At the optB88-vdW//rev-vdW-DF2 level, the reaction cyclo[C(CHCH)CCHCHCH]* + O* → cyclo[C(CHC)CCHCHCH]* + OH* on Rh(211) (remark: not checked against measurements) shows a reaction energy (each species adsorbed separately) of -0.15 eV. According to RPBE, the bcc Mo(110) / C11b MoSi2(110) junction (listed from the bottom up, matched at 10:4 surface cells, strained by up to 0.7%, each crystal's close-packed rows turned from the last one's by 4°) (remark: the same calculation in r2SCAN missed its lab check; an idealized interface) has a work of adhesion (between the lower Mo and the upper MoSi2) of 3.72 J/m². At the r2SCAN ΔSCF on r2SCAN+rVV10 geometries level, an N atom (bonded to 2 C and Si; one of 3 alike) of gaseous tris(dimethylamino)silane (SiH(NMe2)3) (isolated molecule) shows a core-level N 1s binding energy (from the vacuum level, calibrated to one measured line) of 403.75 eV, a core-level N 1s binding-energy shift (relative to N bonded to 3 H in gaseous NH3) of -1.77 eV, an initial-state part of the N 1s shift (relative to N bonded to 3 H in gaseous NH3) of -0.06 eV and a final-state (screening) part of the N 1s shift (relative to N bonded to 3 H in gaseous NH3) of -1.71 eV. According to r2SCAN ΔSCF on r2SCAN+rVV10 geometries, a surface Al atom (bonded to 3 O and H; 0.3 Å above the adsorbate-free surface's top heavy atom; one of 2 alike) beside reacted SiH4 (split into SiH3 (on Al and O) and H (on Al)) on bare, unpassivated (0001) surface of the α polymorph of Al2O3 (coverage 0.73 per nm²) (remark: its lab check passed, but had no case like this; other products may be lower) has a core-level Al 2p3/2 binding-energy shift (relative to the substrate's own line) of -0.03 eV, an initial-state part of the Al 2p3/2 shift (relative to the substrate's own line) of -0.26 eV and a final-state (screening) part of the Al 2p3/2 shift (relative to the substrate's own line) of 0.23 eV. According to r2SCAN+rVV10, InMe3 adsorbed on β-Si3N4(0001) with 6.0 NH2 and 6.0 NH per nm² (coverage 0.67 per nm², intact) (remark: not checked against measurements) has an adsorption energy (negative if bound) of -1.08 eV. According to rev-vdW-DF2, the reaction Ir(EtCp)(cod)* → Ir(cyclo[CCH2CH2CHCHCH2CH2CH])(EtCp)* + H* on Ir(111) (cod: 1,5-cyclooctadiene) (remark: this method puts whole depositions too far uphill) has a reaction energy (each species adsorbed separately) of -2.60 eV. At the r2SCAN+rVV10 level, Nb_Zr in free-standing monolayer 1T-ZrS2 shows a most stable charge with Fermi level in mid gap of 1 e. At the LAK on r2SCAN geometries level, a Ga atom (neighbours O at 1.81, 1.84 and 1.85 Å; nearest metal In at 2.83 Å; 1.6 Å from the defect) at an O vacancy (charge +1; the missing O was bonded to 2 In and 1 Ga; nearest metals Ga at 1.6 Å, In at 2.0 Å, Zn at 3.2 Å, Zn at 3.3 Å and In at 3.3 Å) in amorphous In-Ga-Zn oxide (In:Ga:Zn = 5:1:6) (remark: a learned potential made the glass; this form is never the stable one in HSE06) shows a net s spin on the atom (in its PAW sphere) of 0.037 electrons, a net p spin on the atom (in its PAW sphere) of 0.078 electrons and a net d spin on the atom (in its PAW sphere) of 0.016 electrons. At the r²SCAN level, an In substitutional on Al (InAl) in wurtzite AlN (#186) (charge 0, atom: Al with 4 N at 1.89 to 1.92 Å, 5.0 Å from the defect) shows a Bader charge of Al (ground state) of 2.40 e and a change in the Bader charge of Al (from the perfect crystal) of 0.00 e. According to r²SCAN, a Zn atom (bonded to 4 O; to 5 O without the defect; 3.42 Å from the defect) at an O vacancy (charge 0; the missing O was bonded to 1 In, 1 Ga and 2 Zn; nearest metals Zn at 1.7 Å, Zn at 1.7 Å, Ga at 1.7 Å, In at 2.4 Å and In at 3.4 Å) in InGaZnO4 quenched into the amorphous state at 270 K ps⁻¹ (remark: such values missed their lab check; a learned potential made the glass; includes a lasting rearrangement of the glass) has a quadrupole coupling C_Q of ⁶⁷Zn of 20.5 MHz and a field-gradient asymmetry η of 0.53. According to HSE, polar orthorhombic (Pca21) Hf0.5Zr0.5O2 with Si on 6.25% of the cation sites and uncompensated vacancies on 3.12% of the O sites (stress-free, one quasi-random Hf15Zr15Si2O62 cell, single domain, axis 1 the long one and 3 along the polarization as counted from fluorite) (remark: not checked against measurements; the polar phase is strongly distorted; uncertain, as one strain is very soft; functionals disagree widely) has a piezoelectric constant d33 of -17.1 pm/V. According to rev-vdW-DF2, NiCp adsorbed on Al/Ni-terminated NiAl(110) precovered with 3.7 I per nm² (1.64 nm² cell) has a net Bader charge on the adsorbate of -0.55 e, a work function change on adsorption of -0.06 eV and a highest harmonic wavenumber of the adsorbate of 3146 cm-1. At the r2SCAN + T-matrix and Boltzmann transport level, V_In in w-InN (charge -3, no free-carrier scattering, averaged over directions) (remark: this method missed its lab check on dopants that give free carriers; the defect's scattering is probably a little low; rough, as it's largely extrapolated to long waves; a lower structure may have been missed; this charge state may not be the stable one) shows a lattice thermal conductivity at 300 K (1e21 defects/cm³) of 9.46 W/(m K). At the scalar-relativistic CCSD(T) level, the isolated neutral Ti–La diatomic system (lowest electronic state found, head-on collision, by centre-of-mass energy) (remark: not checked against measurements) shows a distance of closest approach (at 30 eV) of 1.400 Å, a distance of closest approach (at 100 eV) of 1.114 Å, a distance of closest approach (at 300 eV) of 0.863 Å, a distance of closest approach (at 1000 eV) of 0.612 Å and a distance of closest approach (at 3000 eV) of 0.4344 Å. At the r2SCAN+rVV10 level, the reaction Si-CH3 + HF → Si-F + CH4 of one molecule with one Si-CH3 bond in amorphous hydrogenated silicon carbonitride (a-SiCN:H) containing 39 at.% hydrogen (Si36N22C28H54 model) (at one 1.87 Å bond picked as typical, with the attacked Si bonded to 1 H and 3 C, and the leaving C to 3 H and 1 Si at angles of 105°, 113° and 114° to the bond, at the transition state) (remark: the glass is a bond-switching model) shows an imaginary wavenumber with the rest of the glass held still of 518 cm-1, a distance from the attacked Si to the leaving C of 2.16 Å, a distance from the attacked Si to the molecule's F of 2.26 Å, a distance from the molecule's F to the transferred H of 1.29 Å and a distance from the leaving C to the transferred H of 1.26 Å. At the transition-state theory on r2SCAN+rVV10 level, the reaction Si-O + HF → Si-F + H-O of one molecule with one Si-O bond in SiO2 (amorphous, ordinary density, from bond switching) (at one 1.62 Å bond picked for a low transition state, with the attacked Si bonded to 4 O, and the leaving O to 2 Si at an angle of 122° to the bond) (remark: not checked against measurements; the glass is a bond-switching model; the attacked bond doesn't fully break; no tunnelling or back reaction) shows a log10 of the prefactor in s⁻¹ (including the zero-point term, 25 °C) of 13.5, a log10 of the rate constant in s⁻¹ (once the molecule is beside the bond, 400 °C) of 8.0, a log10 of the rate per bond in s⁻¹ (in equilibrium with the gas at 1 bar, 400 °C) of 4.8, a log10 of the prefactor in s⁻¹ (including the zero-point term, 400 °C) of 12.6, a log10 of the rate constant in s⁻¹ (once the molecule is beside the bond, 900 °C) of 9.7 and a log10 of the rate per bond in s⁻¹ (in equilibrium with the gas at 1 bar, 900 °C) of 5.2. At the r2SCAN+rVV10 level, the reaction Ru(EtCp)2 → Ru(EtCp)* + EtCp* (Ru(EtCp)2 = bis(ethylcyclopentadienyl)ruthenium) at a full inhibitor layer of pyridine (bound by pyridine → C5H4N* + ½ H2; 4.6 per nm²) on clean (110) facet of Mo (1.54 nm² cell) (remark: not checked against measurements; from a constrained structure, not a true saddle) shows a transition-state energy (relative to the separated reactants) of 6.37 eV, an activation barrier (from the adsorbed state) of 7.14 eV and a shift of the transition-state energy by the inhibitor (inhibited less uninhibited surface, each at its best site) of 8.85 eV. At the rev-vdW-DF2 level, NO_ads on cobalt (0001) (remark: this method missed its lab check on binding energies) shows a harmonic free energy of adsorption at 10 Pa (200 °C) of -1.44 eV, a harmonic free energy of adsorption at 10 Pa (300 °C) of -1.19 eV and a harmonic free energy of adsorption at 10 Pa (400 °C) of -0.95 eV. According to scalar-relativistic Hartree-Fock, an isolated pair of neutral Ne and Zn atoms (lowest electronic state found, relative to the separate atoms) (remark: not checked against measurements) has an interaction energy (2.8 Å apart) of 0.171 eV and an interaction energy (3 Å apart) of 0.105 eV. At the ωB97X-D3(BJ) level, gaseous BCpCl2⁺ (doublet, cation of: dichloro(cyclopentadienyl)borane) shows a Hirshfeld charge on the B atom of 0.19 e, a Hirshfeld charge on the cyclopentadienyl ligand of 0.78 e, a Hirshfeld charge on each Cl atom of 0.01 e, a Hirshfeld spin population on the B atom of 0.01, a Hirshfeld spin population on the cyclopentadienyl ligand of 0.98 and a Hirshfeld spin population on each Cl atom of 0.01. According to scalar-relativistic LDA, an isolated pair of neutral He and Zn atoms (lowest electronic state found, relative to the separate atoms) (remark: not checked against measurements) has an interaction energy (0.05 Å apart) of 11768.8 eV, an interaction energy (0.07 Å apart) of 7389.4 eV, an interaction energy (0.1 Å apart) of 4339.9 eV, an interaction energy (0.125 Å apart) of 3038.5 eV, an interaction energy (0.15 Å apart) of 2226.0 eV and an interaction energy (0.2 Å apart) of 1287.0 eV. At the PBEsol on HSE06 geometries level, N on O's site in anatase TiO2 (I41/amd) (charge 0, spin 1/2, about C2v symmetry, nucleus: O with 3 Ti at 1.91 to 1.97 Å, 3.83 Å from the atom with the most spin, mean of 2 alike) (remark: this charge is never the stable one) shows an isotropic ¹⁷O hyperfine coupling a of 1.56 MHz, an axial ¹⁷O hyperfine coupling b (A∥ = a + 2b) of 0.24 MHz, a quadrupole coupling eQVzz/h of ¹⁷O of -0.66 MHz and a net spin on the atom (in its Voronoi cell) of 0.000 electrons. At the ωB97M(2)//PBE0-D3(BJ) level, the gas-phase reaction SnBr → Sn + Br (remark: spin-orbit coupling is treated only roughly) shows a bond dissociation enthalpy at 298 K of 311.0 kJ/mol. At the LAK + Landauer transport level, bcc-W(001)/O/bcc-W(001) with an interfacial O areal density of 14.9 nm⁻² (listed from the bottom up, close-packed rows parallel) (remark: the same calculation in r2SCAN missed its lab check on sharp joins of pure metals; an idealized interface) shows a specific resistance of 4.28 fΩ m², a mean electron reflection probability of 76.8 % and a Landauer conductance per area of 0.1797 ×10¹⁵ S/m².